Calculated properties

Crystal, Space group, System, Theory, Remark, Result
Na6ZnGa2, C2/m, -, RPBE, -, density of states within about 0.4 eV of the Fermi level 0.428 states/eV per atom
Zr2CN, R-3m, "neutral point defect O_i, simulation box of 28 atoms", DFT (PBEsol), -, density of states within about 0.4 eV of the Fermi level 0.211 states/eV per atom
HfCoNiSi2, C2/m, -, DFT (r2SCAN), -, density of states within about 0.4 eV of the Fermi level 0.601 states/eV per atom
ThIrGa, P31m, "point defect Ag_Ir (next to 3 Ga and 6 Th), substituted fraction x = 1/9", DFT-LDA, -, density of states within about 0.4 eV of the Fermi level 0.620 states/eV per atom
Zr3NbC4, R-3m, "point defect Na_Zr (site 2 of 2), substituted fraction x = 1/12", DFT (PBEsol), -, density of states within about 0.4 eV of the Fermi level 0.275 states/eV per atom
NbWSe4, P-6m2, -, WC, -, density of states within about 0.4 eV of the Fermi level 0.412 states/eV per atom
IrPtSi2, Pmn21, "point defect Ru_Ir, with 25% ruthenium", DFT (PBE), "doubtful: the average over energy may be far from the value at the Fermi level itself, and can even change the other way", density of states within about 0.4 eV of the Fermi level 0.195 states/eV per atom
Mo2PAs3, Cm, "point defect Si_As (site 1 of 3), with 11.1% silicon", DFT (PBEsol), -, density of states within about 0.4 eV of the Fermi level 0.327 states/eV per atom
CoPtSi4, R-3m, -, optB88-vdW, -, density of states within about 0.4 eV of the Fermi level 0.218 states/eV per atom
Cu3AsSe4, I-42m, "Mn substituting for Cu (site 1 of 2), 1 in 12", LAK, -, density of states within about 0.4 eV of the Fermi level 0.350 states/eV per atom; spin polarisation near the Fermi level -3.89 %; net spin moment of the cell 3.881 μB; largest spin moment on one atom 4.037 μB
Sn3SiGe2, Imm2, "As substituting for Ge (next to 2 Ge and 2 Sn), 25% As", rSCAN, -, density of states within about 0.4 eV of the Fermi level 0.194 states/eV per atom
Ti3VAl2C2, P3m1, -, DFT (r2SCAN), -, density of states within about 0.4 eV of the Fermi level 0.421 states/eV per atom